DFT-r2SCAN run on Ba₅Ca (Amm2, no. 38) finished: density of states N(E) averaged over approximately EF ± 0.4 eV = 1.631 states/eV per atom
rev-vdW-DF2 run on arsenic triselenide (C2/m, no. 12), neutral v_Se (site 2 of 3), 30-atom supercell, As-rich conditions (remark: doubtful: the cell's symmetry or starting geometry may have kept it from a lower structure) finished: energy of formation = 1.05 eV
DFT-HSE06 run on Ta₅Nb₂, slab model of the (101) surface, ≈10-Å-thick layer, film plane {710} in the underlying cubic frame, outermost Ta exchanged for V finished: WF = 3.60 eV
MACE-MPA-0 (machine-learned potential) run on In2CrTeO8 (Cmmm), (010) surface, 3.4 Å film finished: γ_surf = 0.66 J m⁻²
DFT-PBEsol run on Mg2AgAlS4 (I-42m), Fe substituting for Mg, 1 in 16 finished: computed energy gap between occupied and unoccupied states = 0.103 eV
DFT-r2SCAN run on Sr₃Pd₂Sn₃ (C2/m, no. 12) finished: ΔHf = -0.75 eV per atom
DFT-HSE06 run on Mg₂HfZrN₄ (P2/m, no. 10), Li_Mg (site 1 of 2), 1/8 substitution finished: energy of substitution = 2.64 eV
PET-OMat-S (machine-learned potential) run on InAl₃P₄ (R3m, no. 160), neutral v_Al (site 1 of 3), 32-atom simulation cell, with respect to the elemental phases finished: energy of formation = 4.62 eV
WC run on BaPtGaSn2 (I4mm), Sb substituting for Sn, 25% Sb finished: density of states N(E) averaged over approximately EF ± 0.4 eV = 0.355 states/eV per atom
r2SCAN+SOC run on IrRhNi₂ (I4̄m2, no. 119) finished: density of states N(E) averaged over approximately EF ± 0.4 eV = 1.260 states/eV per atom
DFT-r2SCAN run on TaB2 (P-3m1), Ni substituting for Ta, 1 in 18 finished: lattice constant a = 3.088 Å, cell length c = 3.301 Å, avg. dopant–NN distance (12 neighbors) = 2.421 Å, change in average atomic volume = -0.198 %
DFT (LDA) run on Zr8NO3 (C2/m), neutral O vacancy (site 1 of 2), 36-atom cell finished: density of states N(E) averaged over approximately EF ± 0.4 eV = 0.595 states/eV per atom
DFT-HSE06 run on Ba₄Rh₂Ag (I4̄2d, no. 122), Pt_Ag, 1/4 substitution finished: density of states N(E) averaged over approximately EF ± 0.4 eV = 0.376 states/eV per atom
vdW-DF3-opt2 run on CdZn₂S₃(1 0 0) surface (Imm2, no. 44), 9.7-Å-thick slab finished: computed E_gap = 1.84 eV
rMGGAC run on PtCl₂Br₂ (P1̄, no. 2), Te_Br, 1/14 substitution finished: total magnetization of the cell = 0.994 μB, highest spin moment of any atom = 0.521 μB
DFT-PBEsol run on Zr₂Ta₂MoC₅ (C2/m, no. 12), N_C (next to 6 Ta), 1/15 substitution finished: density of states N(E) averaged over approximately EF ± 0.4 eV = 0.270 states/eV per atom
r2SCAN+rVV10 run on Ta3V8Au (P3m1), Sc substituting for Ta (next to 3 Au, 1 Ta and 12 V), 11.1% Sc finished: density of states N(E) averaged over approximately EF ± 0.4 eV = 0.931 states/eV per atom
DFT-r2SCAN run on Cs₂CdGeS₄ (I4̄, no. 82) finished: V/N = 30.8 Å^3/atom
r2SCAN+rVV10 run on Zr3O4 (Fmmm) finished: density of states N(E) averaged over approximately EF ± 0.4 eV = 0.231 states/eV per atom
DFT-r2SCAN run on Hf₃Ta₂NbN₆ (P3m1, no. 156), neutral Nb_Hf (site 2 of 3), 48-atom simulation cell, with respect to the elemental phases finished: energy of formation = 1.02 eV
PBEsol+DMFT run on V3Co5 (Cmmm), neutral Co vacancy (site 1 of 3), 32-atom cell finished: largest long-lived d-shell local moment in the paramagnetic state = 0.361 μB, largest instantaneous d-shell magnetic moment = 1.892 μB
BEEF-vdW run on hexagonal zirconium monoxide, H_O, 1/18 substitution finished: density of states N(E) averaged over approximately EF ± 0.4 eV = 0.206 states/eV per atom
DFT-PBEsol run on Y₆MoSb₂(101̄0) surface (P6̄2m, no. 189), 7.0-Å-thick slab finished: γ_surf = 0.99 J m⁻²
HSE12s+SOC run on InGaAl₂O₆(0 0 1) surface (C2/c, no. 15), 10.4-Å-thick slab finished: computed E_gap = 3.61 eV